DFT results

1. rutile SnO$_2$ (P4$_2$/mnm), Sb–Zn defect pair (Sb$_{\mathrm{Sn}}$–Zn$_{\mathrm{Sn}}$), charge 0, spin 1/2, about Cs symmetry, nucleus: Sn with 6 O at 2.01 to 2.08 Å, 4.69 Å from the atom with the most spin: PBEsol on HSE06 geometries (remark: the isotropic part lacks core polarization) ¹¹⁹Sn isotropic hyperfine parameter 35.9 MHz, anisotropic ¹¹⁹Sn hyperfine coupling constant b (A∥ = a + 2b) 0.42 MHz